| Compound | Space group | Case | Functional | Result | measured |
|---|---|---|---|---|---|
| orthorhombic barium gold germanide Ba3Au4Ge4 | Immm, No. 71 | - | r2SCAN | heat of formation -0.64 eV per atom | - |
| rhombohedral LiCu6Au12 intermetallic | R-3, No. 148 | (21-31) face | r2SCAN | workfunction 4.82 eV | - |
| PrMo2Si2C | P4/mmm | - | r2SCAN | shear modulus 103 GPa; tensile modulus 259 GPa | - |
| AlTi2O5 | Cmcm | (011) surface | r2SCAN+rVV10 | specific surface energy 1.23 J/m² | - |
| trigonal MnFe2Co3 intermetallic | P-3m1, No. 164 | - | r2SCAN | heat of formation -0.23 eV per atom | - |
| monoclinic chromium telluride CrTe5 | P2/m, No. 10 | - | r2SCAN+rVV10 | volumetric mass density 6.51 g/cm³; ΔE vs. competing phases 49 meV atom⁻¹; cohesive energy Ec 2.83 eV per atom; electronic density of states at the Fermi level N(EF) 0.22 per eV per atom | - |
| tetragonal Ni3Zn intermetallic | I4/mmm, No. 139 | - | r2SCAN | volumetric mass density 9.04 g/cm³; ΔE vs. competing phases 20 meV atom⁻¹; electronic density of states at the Fermi level N(EF) 0.77 per eV per atom | - |
| rock-salt InAs | Fm-3m | (210) surface | r2SCAN | workfunction 4.59 eV | InAs (zincblende, F-43m): work function 4.55 eV |
| Ba2InTaO6 | Fm-3m | - | r2SCAN | atomic volume 14.3 Å3/atom | - |
| hexagonal GdCuAl intermetallic | P-62m, No. 189 | (21-31) face | r2SCAN | specific surface energy 1.41 J/m² | - |
| orthorhombic zirconium copper nitride Zr4CuN2 | Cmcm, No. 63 | - | r2SCAN | shear modulus 104 GPa; tensile modulus 261 GPa | - |
| monoclinic scandium magnesium cobalt boride ScMgCo4B4 | P21/m, No. 11 | (100) face, treated as non-magnetic | r2SCAN | workfunction 2.18 eV | - |